tetragonal Hf4Ru5Al (No. 123)
functional: r²SCAN
enthalpy of formation: -0.85 eV per atom

Rb3Au3Cl8 (C2/c)
functional: r²SCAN+rVV10
enthalpy of formation: -1.29 eV per atom

tetragonal Pd2CuBi (No. 123)
functional: r²SCAN
enthalpy of formation: -0.08 eV per atom

monoclinic ErMoB3 (No. 11)
functional: r²SCAN
enthalpy of formation: -0.69 eV per atom

orthorhombic ZrTa3Ga2 (No. 42)
functional: r²SCAN
enthalpy of formation: -0.35 eV per atom

trigonal WMo2Te2Se4 (No. 156)
functional: r²SCAN+rVV10
enthalpy of formation: -0.52 eV per atom

orthorhombic La2CuSn4 (No. 38)
functional: r²SCAN
enthalpy of formation: -0.67 eV per atom

Y5AuSn3 (P63/mcm)
functional: r²SCAN
enthalpy of formation: -0.89 eV per atom